First-principles data

| compound | theory | remark | result |
|---|---|---|---|
| NaF(100) on top of AgYTe2(100), coincidence cell 2 | r²SCAN+rVV10 | - | W_sep 0.127 J/m2; minimum interfacial distance 3.31 Å; interface dipole -0.207 eV |
| TaS2(0001) on top of Ti2InN(0001) | r²SCAN+rVV10 | - | W_sep 3.08 J/m2; minimum interfacial distance 2.33 Å; contact potential difference V_CPD 1.34 eV |
| Pbam Bi2Al4O9(001) on I4mm Pb2ZrTiO6(110) [perovskite (100)] | r²SCAN+rVV10 | - | W_sep 1.01 J/m2; minimum interfacial distance 2.11 Å; interface dipole -0.0631 eV |
| P-3m1 Ta2C(10-10) on P63mc InN(10-10), fit 2 | r²SCAN+rVV10 | this method failed a lab check: work of separation | W_sep 4.45 J/m2 |
| Si(110) on top of RbLaO2(10-14), coincidence cell 2 | r²SCAN+rVV10 | - | W_sep 0.844 J/m2; minimum interfacial distance 1.64 Å; interface dipole 2.45 eV |
| CaF2(110) on top of Cu2GeSe3(010) | r²SCAN+rVV10 | - | W_sep 0.628 J/m2; minimum interfacial distance 1.89 Å; interface dipole -2.09 eV |
| Fm-3m SrO(100) on C2/m AlNbO4(001) | r²SCAN+rVV10 | - | W_sep 0.843 J/m2; minimum interfacial distance 1.86 Å; interface dipole -1.70 eV |
| cubic ZrO2(110) on top of Ca2Al2O5(010) | r²SCAN+rVV10 | - | W_sep 2.04 J/m2; minimum interfacial distance 1.76 Å; interface dipole -0.760 eV |